DFT results

formula; space group; theory; result
LaRh2Ga; R-3m; r2SCAN meta-GGA; "electrons per atom (filled shells, Ga 4s) 1.2; band centre from the Fermi level (filled shells, Ga 4s) -6.93 eV; electrons per atom (filled shells, Ga 4p) 2.0; band centre from the Fermi level (filled shells, Ga 4p) -2.96 eV"
InW3Te3; P63/m; r2SCAN+rVV10; "electrons per atom (filled shells, In 5s) 1.9; band centre from the Fermi level (filled shells, In 5s) -4.41 eV; electrons per atom (filled shells, In 5p) 1.1; electrons per atom (filled shells, W 5d) 5.0; band centre from the Fermi level (filled shells, W 5d) -3.35 eV; electrons per atom (filled shells, Te 5s) 1.8"
intermetallic KAu4Sn6; Fddd; r2SCAN meta-GGA; "electrons per atom (filled shells, K 3p) 6.0; band centre from the Fermi level (filled shells, K 3p) -14.79 eV; electrons per atom (filled shells, Au 5d) 9.6; band centre from the Fermi level (filled shells, Au 5d) -5.11 eV; electrons per atom (filled shells, Sn 5s) 1.6; band centre from the Fermi level (filled shells, Sn 5s) -7.04 eV"
scandium ruthenium rhodium germanide ScRuRhGe; F-43m; r2SCAN meta-GGA; "electrons per atom (filled shells, Sc 3d) 1.9; band centre from the Fermi level (filled shells, Sc 3d) -3.11 eV; electrons per atom (filled shells, Ru 4d) 7.6; band centre from the Fermi level (filled shells, Ru 4d) -2.68 eV; electrons per atom (filled shells, Rh 4d) 8.4; band centre from the Fermi level (filled shells, Rh 4d) -3.45 eV"